First-principles data

LiAlSe2O8 in C2/m by rMS-RPBEl (remark: doubtful: it relaxed to a cell whose proportions differ from the given one's by over 8%) -> direction-averaged hole mass m<sub>h</sub> (harmonic mean) 2.332 m₀
ZnHg<sub>2</sub>CdS<sub>4</sub> in I-42m, No. 121 by PBEsol -> direction-averaged hole mass m<sub>h</sub> (harmonic mean) 0.126 m₀, polycrystalline shear modulus in the Voigt-Reuss-Hill approximation 19.78 GPa, E<sub>Hill</sub> 53.86 GPa, elastic stiffness constant C<sub>11</sub> 80.48 GPa, elastic stiffness constant C<sub>12</sub> 57.65 GPa
RhKS<sub>2</sub> in P-3m1, No. 164 by LDA -> direction-averaged hole mass m<sub>h</sub> (harmonic mean) 1.273 m₀
ordered Ge<sub>0.5</sub>Si<sub>0.5</sub>S<sub>2</sub> in I-4, No. 82 by TASK -> direction-averaged hole mass m<sub>h</sub> (harmonic mean) 1.307 m₀
Rb2Sb2STeSe2 in P1 by LDA (remark: doubtful) -> direction-averaged hole mass m<sub>h</sub> (harmonic mean) 1.996 m₀
Ta<sub>2</sub>AgLiSe<sub>6</sub> in R3, No. 146 by r2SCAN (remark: doubtful) -> direction-averaged hole mass m<sub>h</sub> (harmonic mean) 0.736 m₀
CaRb<sub>2</sub>ClI<sub>3</sub> in Immm, No. 71 by PBEsol (remark: doubtful) -> direction-averaged hole mass m<sub>h</sub> (harmonic mean) 1.387 m₀
In<sub>2</sub>YCsBr<sub>5</sub>Cl in P1, No. 1 by HSE06 -> direction-averaged hole mass m<sub>h</sub> (harmonic mean) 1.109 m₀, polycrystalline shear modulus in the Voigt-Reuss-Hill approximation 1.66 GPa, E<sub>Hill</sub> 4.74 GPa, highest Gamma-point phonon wavenumber of the calculated cell 228.9 cm^-1, formation energy referenced to the R3 phases of CsYIn<sub>2</sub>Cl<sub>6</sub> and CsYIn<sub>2</sub>Br<sub>6</sub> -1.181 meV per atom, polycrystalline Poisson's ratio ν (Hill average) 0.428
Ga<sub>6</sub>InP<sub>4</sub>Sb<sub>3</sub> in Cm, No. 8 by r²SCAN+D3(BJ)-ATM -> direction-averaged hole mass m<sub>h</sub> (harmonic mean) 0.147 m₀
Sr2HfPtO6 in C2/m by PBEsol (remark: doubtful) -> direction-averaged hole mass m<sub>h</sub> (harmonic mean) 3.595 m₀
Be2SnGeP4 in I-4 by PBEsol+D3 -> direction-averaged hole mass m<sub>h</sub> (harmonic mean) 0.237 m₀
NaZnAsO4 in I-4 by mBJ (remark: doubtful) -> direction-averaged hole mass m<sub>h</sub> (harmonic mean) 4.325 m₀